DFT results

YNiP2 (space group I-4m2), Se substituting for P, 1 in 18 | DFT-r2SCAN | density of states within about 0.4 eV of the Fermi energy: 0.301 states/eV per atom
Sr3Al11 (space group C2/m), Ge substituting for Al (12-fold site), 1 in 22 | DFT-PBEsol (remark: doubtful: it relaxed to a cell whose proportions differ from the given one's by over 8%) | density of states within about 0.4 eV of the Fermi energy: 0.342 states/eV per atom
titanium platinum silicide (TiPtSi2) (space group Pmn21), Ga incorporated on the Si sublattice (Ga(Si)) (next to 4 Pt, 3 Si and 3 Ti), 1 in 16 | DFT-r2SCAN | density of states within about 0.4 eV of the Fermi energy: 0.421 states/eV per atom
potassium titanium niobium oxide (K3TiNb2O9) (space group P-3m1), neutral Nb-on-K antisite (Nb(K)) (site 2 of 2), 30-atom cell | DFT-r2SCAN | density of states within about 0.4 eV of the Fermi energy: 0.072 states/eV per atom
samarium cobalt silicide (SmCoSi3) (space group Fmm2) | HSE03 | density of states within about 0.4 eV of the Fermi energy: 0.393 states/eV per atom | highest spin moment of any atom: 5.288 Bohr magnetons
intermetallic W2Rh9Zn (space group P4/mmm), Co incorporated on the Rh sublattice (Co(Rh)) (site 4 of 4), 11.1% Co | PBEsol+SOC | density of states within about 0.4 eV of the Fermi energy: 0.871 states/eV per atom
hafnium palladium telluride (HfPdTe4) (space group P-3m1), Cl incorporated on the Te sublattice (Cl(Te)) (next to 3 Pd), 1 in 16 | DFT (LDA) | density of states within about 0.4 eV of the Fermi energy: 0.423 states/eV per atom
intermetallic FeCoNi6 (space group Cmcm) | DFT-PBEsol | density of states within about 0.4 eV of the Fermi energy: 1.101 states/eV per atom | spin polarisation near the Fermi level: -64.99 % | highest spin moment of any atom: 2.816 Bohr magnetons | formation energy referenced to the I4/mmm phases of CoNi3 and FeNi3: 2.947 meV/atom